perovskite SrTiO3, (111) film at 0% biaxial strain, space group Cc, pseudocubic axes a ≤ b ≤ c, single domain at 0 K and fixed strain | GGA-PBEsol (remark: the same calculation in r2SCAN+rVV10 missed its lab check; functionals disagree on whether it's polar; seems to include a switch that may be irreversible; the cell is polar, so this may be a frozen ferroelectric's response; its symmetry isn't settled; r2SCAN+rVV10 missed a lab check of how strain shifts anatase's soft mode; omits the quantum motion that keeps real SrTiO3 non-polar) | out-of-plane ΔP at 1 MV/cm (softer polarity) 50.90 μC/cm² | energy-storage density W at 1 MV/cm normal to the film in the softer sense 4.10 J/cm³